{"formula": "Y3Co7B2", "sg": "R-3m", "xc": "r2SCAN + spin-orbit coupling", "MAE/V [MJ/m³]": -0.63, "magneto-crystalline anisotropy energy E_MCA [meV per magnetic atom]": -0.089}
{"formula": "SrFe2Si2", "sg": "I4/mmm", "xc": "r2SCAN + spin-orbit coupling", "MAE/V [MJ/m³]": 0.013, "magneto-crystalline anisotropy energy E_MCA [meV per magnetic atom]": 0.0035}
{"formula": "Ti6VNi5", "sg": "P2/m", "xc": "r2SCAN + spin-orbit coupling", "MAE/V [MJ/m³]": 0.0031, "magneto-crystalline anisotropy energy E_MCA [meV per magnetic atom]": 0.0032}
{"formula": "L12 MnPd3", "xc": "r2SCAN + spin-orbit coupling", "MAE/V [MJ/m³]": -0.070, "magneto-crystalline anisotropy energy E_MCA [meV per magnetic atom]": -0.026}